Compound; Case; Theory; Remark; Result
amorphous Si3N4 with surface densities of 4.3 NH2 and 4.3 NH per nm²; reaction N-H* + GeH4 → N-GeH3* + H2, 1.16 nm² cell; ωB97M-V//r²SCAN+rVV10; "r2SCAN+rVV10 missed its lab check on barriers; its edge-sharing tetrahedra may be unusually reactive; one patch of a glass that a learned potential made; the slab has a lower form"; "activation barrier (from the adsorbed state) 2.09 eV; transition-state energy (relative to the separated reactants) 1.70 eV"
bare Ru(10-10); "reaction BuSH → C4H9S* + H* (by C-H scission; BuSH = butanethiol), 0.92 nm² cell"; r²SCAN+rVV10; "this method missed its lab check on barriers; its electronic state is in doubt; r2SCAN+rVV10's magnetism here may be an artefact"; "activation barrier (from the adsorbed state) 0.62 eV; transition-state energy (relative to the separated reactants) -1.68 eV"
methylated a-SiO2 slab modeling SiOCH, bearing 2.8 Si-CH3 groups and 1.4 OH groups per nm²; "reaction [C2H3O2]* + Ru(acac)3 → acac* + [C2H3O2]Ru(acac)2 (Ru(acac)3 = tris(acetylacetonato)ruthenium) at a full inhibitor layer of acetic acid (bound by AcOH + OH* → C2H3O2* + H2O; 0.7 per nm²), 1.45 nm² cell"; HSE06-D3(BJ)//r²SCAN+rVV10; "not checked against measurements; a higher saddle may lie on the way; an unconfirmed saddle; crowded by its periodic images; one patch of a glass that a learned potential made; the slab may have a lower form"; activation barrier (from the adsorbed state) 2.59 eV
monoclinic HfO2(-111) ALD starting surface with 2.3 terminal hydroxyls and 2.3 bridging hydroxyls (OH) per nm²; "reaction O-H* + (O)2Hf(NMe2)2* → (O)3Hf(NMe2)* + HNMe2 (later ligand exchange; following O-H* + Hf(NMe2)4 → O-Hf(NMe2)3* + HNMe2 and then O-H* + O-Hf(NMe2)3* → (O)2Hf(NMe2)2* + HNMe2; the grafted Hf is bonded to four O of the surface), 1.31 nm² cell"; HSE06-D3(BJ)//r²SCAN+rVV10; "r2SCAN+rVV10 missed its lab check on barriers; may be largely strain"; "activation barrier (from the start of the path) 0.74 eV; reverse barrier (from the adsorbed products) 0.51 eV; overall barrier (largest rise from any state to a later one, desorption included) 1.99 eV"
hydrogen-terminated silicon (110) with one Si-H bond per top-layer atom; etch step (*Si)(*SiH)2SiH + H2O(g) → (*Si)(*SiH)SiH(OH) + *SiH2 (H2O breaking the Si-Si chain bond), 1.25 nm² cell; RPBE//r²SCAN+rVV10; r2SCAN+rVV10 missed its lab check on barriers; "activation barrier (from the adsorbed state) 2.11 eV; transition-state energy (relative to the separated reactants) 2.16 eV; reverse barrier 1.36 eV; overall barrier (largest rise from any state to a later one) 2.16 eV"
bare TiN(100); "reaction [C6H6N]* + Ru(EtCp)2 → EtCp* + [C6H6N]Ru(EtCp)* (Ru(EtCp)2 = bis(ethylcyclopentadienyl)ruthenium) at a full inhibitor layer of aniline (bound by aniline → C6H6N* + ½ H2; 4.5 per nm²), less one molecule per cell,, 1.78 nm² cell"; optB88-vdW//r²SCAN+rVV10; "not checked against measurements; a lower path may exist; from a constrained structure, not a true saddle; its electronic state is in doubt"; activation barrier (from the adsorbed state) 5.05 eV
amorphous Al2O3 with 7.2 OH/nm²; reaction O-H* + BuCN → O-(BuCN·H)* (BuCN = pentanenitrile), 1.11 nm² cell; ωB97M-V//r²SCAN+rVV10; "r2SCAN+rVV10 missed its lab check on barriers; a higher saddle may lie on the way; one patch of a glass that a learned potential made; the slab has a lower form"; "activation barrier (from the adsorbed state) 1.68 eV; transition-state energy (relative to the separated reactants) 0.48 eV"
H-covered Si(001)-(2×1) whose reaction site has one Ge atom directly underneath; reaction H* + H* → H2(g) (recombinative desorption) at neighbouring atoms of two dimers in one row (Si-H and Si-H), 2.36 nm² cell; r²SCAN+rVV10; this method missed its lab check on barriers; "activation barrier 2.33 eV; reverse barrier (from the adsorbed products) 0.05 eV; overall barrier (largest rise from any state to a later one, desorption included) 2.33 eV"
4H-SiC(000-1) with single-bilayer steps and hydrogen passivation everywhere but the reaction site; "reaction N2(g) → N2* (addition to dangling bonds; one N atom bonds to each site) at two neighbouring atoms of a step's edge (bare Si and bare Si), 2.62 nm² cell"; RPBE//r²SCAN+rVV10; "r2SCAN+rVV10 missed its lab check on barriers; a spin crossing wasn't calculated; its electronic state is in doubt"; "activation barrier (from the adsorbed state) 0.31 eV; reverse barrier 0.39 eV; overall barrier (largest rise from any state to a later one) 0.35 eV"
clean W(110); reaction butanal → C4H7O* + H* (by C-H scission), 1.13 nm² cell; r²SCAN+rVV10; this method missed its lab check on barriers; "activation barrier (from the adsorbed state) 0.34 eV; transition-state energy (relative to the separated reactants) -2.42 eV"
bare Mo(110); "reaction AlEt3 → C6H14Al* + H* (by C-H scission; AlEt3 = triethylaluminium), 1.12 nm² cell"; rev-vdW-DF2//r²SCAN+rVV10; "r2SCAN+rVV10 missed its lab check on barriers; a lower path may exist"; "activation barrier (from the adsorbed state) 0.41 eV; transition-state energy (relative to the separated reactants) -1.85 eV"